Crystal & System & Functional & Remark & Result \\
\hline
amorphous gallium-zinc oxide (1:2 Ga:Zn) & O atom (bonded to 1 Ga and 3 Zn; 3.28 Å from the defect) at an O vacancy (charge +2; the missing O was bonded to 1 Ga and 3 Zn; nearest metals Ga at 2.1 Å, Zn at 2.3 Å, Zn at 2.4 Å, Zn at 2.5 Å and Zn at 3.2 Å) & r²SCAN & such values missed their lab check; a learned potential made the glass & quadrupole coupling C_Q of ¹⁷O -3.68 MHz; field-gradient asymmetry η 0.15 \\
reduced-density amorphous InGaZnO$_4$ (ρ = 5.24 g cm⁻³) & O atom (bonded to 1 In and 2 Ga; 2.92 Å from the defect) at an O vacancy with one H 2.1 Å away (charge -1; as H on metal; the missing O was bonded to 2 Ga and 1 Zn; the metals nearest to the vacant site are Ga at 1.4 Å, Ga at 1.4 Å, Zn at 1.9 Å, Ga at 3.8 Å and In at 3.8 Å) & HSE06 on r²SCAN geometries & such values missed their lab check; a learned potential made the glass; metals trap two of the electrons, and in HSE06 such forms are almost never as stable as charge +1 & quadrupole coupling C_Q of ¹⁷O 6.13 MHz \\
amorphous InGaZnO_x (In/Ga/Zn molar ratio 3/2/1) & O atom (bonded to 1 In and 3 Ga; to 3 Ga without the defect; 2.89 Å from the defect) at an O vacancy holding one H (charge -1; as H on metal; the missing O was bonded to 2 In and 2 Ga; nearest metals Ga at 1.6 Å, In at 2.1 Å, Ga at 2.2 Å, In at 2.8 Å and Zn at 3.4 Å) & HSE06 on r²SCAN geometries & such values missed their lab check; a learned potential made the glass; it may ionize in a larger cell; metals trap two of the electrons, and in HSE06 such forms are almost never as stable as charge +1 & quadrupole coupling C_Q of ¹⁷O 4.54 MHz \\
amorphous gallium-zinc oxide (2:1 Ga:Zn) & O atom (bonded to 2 Ga and 1 Zn; 2.66 Å from the defect) at an O vacancy (charge 0; the missing O was bonded to 2 Ga and 1 Zn; nearest metals Ga at 1.4 Å, Ga at 1.7 Å, Zn at 2.1 Å, Ga at 3.5 Å and Ga at 3.8 Å) & r²SCAN & such values missed their lab check; a learned potential made the glass & quadrupole coupling C_Q of ¹⁷O 5.92 MHz; field-gradient asymmetry η 0.30 \\
amorphous In-Zn oxide (In:Zn = 1:2) & O atom (bonded to 3 In; to 2 In and 1 Zn without the defect; 3.83 Å from the defect) at interstitial H (charge -1; as a hydroxyl; nearest metals Zn at 2.4 Å, Zn at 2.4 Å, In at 2.6 Å, In at 2.7 Å and Zn at 2.7 Å) & HSE06 on r²SCAN geometries & such values missed their lab check; a learned potential made the glass; it may ionize in a larger cell; metals trap two of the electrons, and in HSE06 such forms are almost never as stable as charge +1; includes a lasting rearrangement of the glass & quadrupole coupling C_Q of ¹⁷O -6.24 MHz \\
amorphous form of Ga$_2$O$_3$ & O atom (bonded to 3 Ga; 3.71 Å from the defect) at interstitial H (charge -1; as a hydroxyl; nearest metals Ga at 2.5 Å, Ga at 2.5 Å, Ga at 2.7 Å, Ga at 3.2 Å and Ga at 3.2 Å) & r²SCAN & such values missed their lab check; a learned potential made the glass; metals trap two of the electrons & quadrupole coupling C_Q of ¹⁷O 5.73 MHz; field-gradient asymmetry η 0.36 \\
amorphous indium-zinc oxide (2:1 In:Zn) & O atom (bonded to 2 In and 2 Zn at 1.97 to 2.11 Å), quenched structure 7, no defects & r²SCAN with semicore states & such values missed their lab check; a learned potential made the glass; the sign means little, as η is near 1 & quadrupole coupling C_Q of ¹⁷O -1.57 MHz \\
amorphous gallium-zinc oxide (5:1 Ga:Zn) & O atom (bonded to 3 Ga; 3.44 Å from the defect) at an O vacancy (charge +2; the missing O was bonded to 3 Ga and 1 Zn; nearest metals Ga at 1.9 Å, Ga at 2.3 Å, Zn at 2.5 Å, Ga at 2.8 Å and Ga at 3.0 Å) & HSE06 on r²SCAN geometries & such values missed their lab check; a learned potential made the glass; includes a lasting rearrangement of the glass & quadrupole coupling C_Q of ¹⁷O 6.56 MHz \\